tetragonal TaCuAl<sub>2</sub> in I4/mmm, no. 139, applied [100]–[001] shear of +2.25% / DFT (PBE) / density of states within about 0.2 eV of the Fermi energy: 1.103 states/eV per atom / average Fermi velocity: 2.741 10⁵ m/s / energy difference ΔE with respect to the unstrained lattice: 1.661 meV per atom / stress in shear: 1.520 GPa
rhombohedral ZrVN<sub>2</sub> in R-3m, no. 166 / DFT-LDA / density of states within about 0.2 eV of the Fermi energy: 0.504 states/eV per atom / average Fermi velocity: 4.282 10⁵ m/s